Simulation summary

Task: estimate the DFT (PBE) result for LiNiRhF6 (space group P42nm, No. 102).
Answer: volume per atom 11.5 Å^3/atom

Q: What does r²SCAN+rVV10 give for AgTaCl8 (space group P2/c)?
A: The volume per atom is 25.4 Å^3/atom.

Q: What does r²SCAN+rVV10 give for RbTaF6 (rubidium hexafluorotantalate) (space group R-3, No. 148)?
A: The volume per atom is 15.4 Å^3/atom.

Task: estimate the r2SCAN meta-GGA result for NaTl3F6 (space group Fm-3m, No. 225).
Answer: volume per atom 16.9 Å^3/atom

Task: estimate the DFT (PBE) result for Na2Cr2GeO6 (space group C2, No. 5).
Answer: volume per atom 11.3 Å^3/atom

Task: estimate the r²SCAN+rVV10 result for Ni3Be2Bi (space group P4/nmm, No. 129).
Answer: volume per atom 12.9 Å^3/atom

Q: What does r2SCAN meta-GGA give for Ca2CoNiGe4 (space group Amm2)?
A: The volume per atom is 18.2 Å^3/atom.

Q: What does r2SCAN meta-GGA give for LaMn3N (space group Pm-3m, No. 221)?
A: The volume per atom is 15.3 Å^3/atom.